crystal, space group, case, functional, remark, result
non-crystalline SiO2 carrying 4.1 Si-CH3 terminations per nm² of surface, -, "intact adsorbed Zr(NEtMe)4, adsorbate coverage of 0.69 per nm²", r2SCAN on r2SCAN+rVV10 geometries, "one small patch, and a learned potential made the glass", shift of the vacuum level by the adsorbate (relative to the adsorbate-free surface) 0.10 eV
"chlorinated rutile TiO2(110), with 2.6 terminal Cl and 2.6 bridging Cl per nm²", -, surface Ti atom (bonded to 5 O; 2.7 Å below the surface's top heavy atom; one of 3 alike), r2SCAN ΔSCF on r2SCAN+rVV10 geometries, "its lab check passed, but had no case like this; the substrate's Ti line converged slowly; less sure for a transition metal in a compound", core-level Ti 2p3/2 binding-energy shift (relative to the substrate's own line) -0.21 eV; initial-state part of the Ti 2p3/2 shift (relative to the substrate's own line) -0.35 eV; final-state (screening) part of the Ti 2p3/2 shift (relative to the substrate's own line) 0.14 eV
monoclinic hafnium dioxide, -, "Li–Al complex (Li_i–Al_Hf), charge-state-specific ground-state geometry", r²SCAN, not checked against measurements, transition level above valence band (+1/0) 0.01 eV; pressure coefficient of the transition level's height above the valence band (+1/0) -1 meV/GPa; pressure coefficient of the transition level's depth below the conduction band (+1/0) 6 meV/GPa
gas-phase reaction InH3 + H2S → InH2(SH) + H2, -, -, r2SCAN-D4//PBE0-D3(BJ), not checked against measurements, reaction enthalpy at 298 K -90.1 kJ/mol
amorphous Ga2O3, -, "O atom (neighbours Ga at 1.85 Å (which has 4 O), Ga at 1.92 Å (3 O), Ga at 1.92 Å (5 O); 3.23 Å from the defect) at an O vacancy (charge +1; the missing O was bonded to 2 Ga; nearest metals Ga at 1.7 Å, Ga at 1.9 Å, Ga at 3.0 Å, Ga at 3.5 Å and Ga at 3.6 Å)", HSE06 on r2SCAN geometries, a learned potential made the glass; this form is never the stable one in HSE06, net s spin on the atom (in its PAW sphere) 0.008 electrons; net p spin on the atom (in its PAW sphere) 0.055 electrons
CNH* → CN* + H* on Co(0001), -, -, optB88-vdW//rev-vdW-DF2, the same calculation in rev-vdW-DF2 missed its lab check, activation barrier from the adsorbed reactant 0.80 eV
reaction [SiO2(OH)2]²⁻ + C2H4O3 ⇌ [SiO(C2H2O3)(OH)2]²⁻ + H2O in aqueous solution, -, "ligand, in any protonation state: glycolate", ωB97M-V/SMD//B3LYP-D4 with 12 explicit outer waters plus a DLPNO-CCSD(T) correction found without them, "not checked against measurements, and ωB97M-V/SMD's mean absolute error on binding constants is 1.8 log units", log10 of the equilibrium constant at 25 °C 7.2
single K atom on freestanding 1H-WSe2 monolayer with an Se divacancy formed by removing the top and bottom Se atoms of one column, -, -, rev-vdW-DF2 on r2SCAN+rVV10 geometries, "the same calculation in r2SCAN+rVV10 missed its lab check; the top is a crossing of two electronic states; the highest hop lies on one face, not in the crossing", energy relative to the free atom (at the transition state for passing through) 4.30 eV; energy relative to an adatom on the pristine sheet (at the transition state for passing through) 5.19 eV
the reaction RuO(C2H5)F3* → RuOF3* + C2H5* on Ru(0001), -, -, rev-vdW-DF2, this method missed its lab check; further bonds break past the saddle, activation barrier from the adsorbed reactant 0.58 eV
In-Ga-O in the amorphous phase (In:Ga at. ratio 3:1), -, "In atom (bonded to 5 O; 2.69 Å from the defect) at interstitial H (charge -1; as a hydroxyl; nearest metals In at 2.7 Å, In at 2.7 Å, In at 2.7 Å, Ga at 2.8 Å and In at 3.2 Å)", HSE06 on r2SCAN geometries, "such values missed their lab check, which had only other elements; a learned potential made the glass; metals trap two of the electrons, and in HSE06 such forms are almost never as stable as charge +1; includes a lasting rearrangement of the glass", quadrupole coupling C_Q of ¹¹⁵In 235 MHz
substitutional defect Ag_Pt in an unsupported 1T-PtS2 sheet one monolayer thick, -, -, r2SCAN+rVV10, such values missed their lab check, transition level above valence band (-1/-2) 2.67 eV; transition level below conduction band (-1/-2) -0.61 eV; transition level relative to the vacuum level (-1/-2) -4.01 eV
ordinary Si–O bond in the vicinity of the interface of amorphous La2O3 on amorphous SiO2, -, "2.7 Å into the amorphous SiO2 from interface 1, total charge 0, reaction: Si-O + a free H atom → Si• + H-O", LC-ωPBE, one path at one site in one model; an end point may not be fully relaxed; may include a change elsewhere in the stack; the path dips below its end; not checked against measurements, energy of the final state relative to the neutral site alone and a free H atom 0.09 eV
Zn/Sb co-substituted anatase TiO2 with 1 Zn and 2 Sb on the Ti sublattice per 8 f.u., -, "energetically preferred among sampled configurations, mechanically free, P2 structure, axes a ≤ b of the anatase parent cell", LDA, the same calculation in r2SCAN+rVV10 missed its lab check, soft-mode frequency along a 140 cm-1; soft-mode frequency along b 140 cm-1; soft-mode frequency along c 153 cm-1; soft-mode share of the ionic permittivity along a 0.13; soft-mode share of the ionic permittivity along b 0.13; soft-mode share of the ionic permittivity along c 0.15
diamond cubic elemental silicon, "Fd-3m, cubic", "Ti interstitial (Ti_i), 1 × 10^20 defects per cm^3, each with charge +1 and 3 unpaired electrons, no phonon scattering by free carriers", r2SCAN + T-matrix and Boltzmann transport, this method missed its lab check on dopants that give free carriers; leaves out scattering by the defect's spin or reorientation, reduction of the lattice thermal conductivity at 300 K 41 %; added thermal resistivity at 300 K 4.1 m K/kW
"aqueous cleavage of the Ga-O bond of Ga(OH)2(H2O)-OIn(OH)2(H2O) (a cluster model of an oxide of In, Ga, Zn or Sn, such as IGZO or ITO) by HF with H3O⁺", -, "3 extra explicit H2O, [preassociated etchant] = 1 M, via initial coordination of the entering group to the metal", r2SCAN-D4/SMD//B3LYP-D4, "this method missed its lab check; includes the metal's uptake of water; the metal may hold too few waters; forms with a further bridge, which can be much lower, were left out", "Gibbs energy of the reactant complex relative to the separated reactants (25 °C) -100.0 kJ/mol; Gibbs energy of the first transition state relative to the separated reactants (Ga-F forms, 25 °C) -49.0 kJ/mol; Gibbs energy of the first intermediate relative to the separated reactants (with the bond whole and a new group other than water on the metal, 25 °C) -116.8 kJ/mol; Gibbs energy of the second transition state relative to the separated reactants (H transfer, 25 °C) -72.2 kJ/mol; Gibbs energy of the second intermediate relative to the separated reactants (with the bond whole and a new group other than water on the metal, 25 °C) -68.1 kJ/mol; Gibbs energy of the product complex relative to the separated reactants (25 °C) -86.4 kJ/mol"
the aqueous cleavage of the Si-C bond of SiF3-CH3 (a cluster model of a low-k organosilicate) by water, -, "no further explicit waters, etchant at 1 mol/L, direct path with no adduct", LC-ωPBE-D3(BJ)/SMD//B3LYP-D4, this method missed its lab check, "Gibbs energy of the reactant complex relative to the separated reactants (25 °C) 14.1 kJ/mol; Gibbs energy of the transition state relative to the separated reactants (Si-O forms, Si-C breaks and H transfer, 25 °C) 192.5 kJ/mol; Gibbs energy of the product complex relative to the separated reactants (25 °C) -54.6 kJ/mol"
ruthenium monoaluminide, "Pm-3m, cubic", "Si substituting for Ru at the (112) antiphase boundary, displacement vector 1/2[11-1], after lateral displacement from the ideal structure", r²SCAN, -, Bader charge of Si (on the site nearest the fault plane) -0.22 e; distance from Si to its nearest atom (on the site nearest the fault plane) 2.424 Å; Bader charge of Si (far from the fault) -0.92 e; distance from Si to its nearest atom (far from the fault) 2.688 Å; relaxation volume (far from the fault) 1.0 Å³
one rhodium atom on a suspended hexagonal BN single layer containing a double vacancy, -, at the relaxed adatom position, r2SCAN+rVV10, this method missed its lab check, distance from the sheet's mid-plane 0.83 Å
"MFM capacitor at 0 V (ferroelectric: tetragonal P4mm PbTiO3 (001), both electrodes: Pd (001))", -, "17 cation planes thick, ending in PbO, fcc Pd strained to fit the film, abrupt single-domain model", PBEsol with a finer k-mesh on r2SCAN+rVV10 geometries, the same calculation in r2SCAN+rVV10 missed its lab check; includes any change in the interface's bonding, change in the electron barrier on polarization switching (pointing away from the electrode minus toward it) 0.71 eV
alpha-Al2O3, R-3c, "interstitial Ir, net spin 0 μB at charge -1 and 1 μB at charge -2", DD-r2SCAN, the same atoms are lower as another defect; such values missed their lab check, vertical photoionization energy (electron release from charge -2) 4.92 eV; vertical emission energy if radiative (hole capture at charge -2) 5.23 eV
a-In–Ga–Zn–O with cation ratio In:Ga:Zn = 2:1:1, -, "In atom (bonded to 6 O; to 5 O without the defect; 3.33 Å from the defect) at an O vacancy holding one H (charge -1; as H on metal; the missing O was bonded to 1 Ga and 2 Zn; nearest metals Zn at 1.6 Å, Ga at 1.6 Å, Zn at 2.2 Å, Zn at 2.6 Å and In at 3.3 Å)", HSE06 on r2SCAN geometries, "such values missed their lab check, which had only other elements; a learned potential made the glass; the structure isn't a minimum in HSE06; it may ionize in a larger cell; metals trap two of the electrons, and in HSE06 such forms are almost never as stable as charge +1; the sign means little, as η is near 1", quadrupole coupling C_Q of ¹¹⁵In -178 MHz
free pair of neutral barium and tungsten atoms, -, "lowest-lying state found, measured from the free-atom dissociation limit", scalar-relativistic LDA, not checked against measurements, interaction energy (0.9 Å apart) 492.2 eV; interaction energy (1 Å apart) 310.4 eV; interaction energy (1.1 Å apart) 198.3 eV
an O vacancy with added N near the interface of amorphous SiO2 on amorphous InGaZnO4 (model 2), -, 0.5 Å into the amorphous InGaZnO4 from interface 1, HSE, one site in one model, "net spin moment (charge state +3) 0.00 μB; length of the N atom's shortest bond, to O (charge state +3) 1.404 Å; intrinsic atomic orbital (IAO) charge of the N atom (charge state +3) -0.30 e"
C2H2 adsorbed on the Si-terminated TiSi(210) surface (b < c < a), -, -, RPBE//rev-vdW-DF2, the same calculation in rev-vdW-DF2 missed its lab check, adsorption energy (negative if bound) -1.79 eV; formation energy (against CH4(g) and H2(g)) 2.74 eV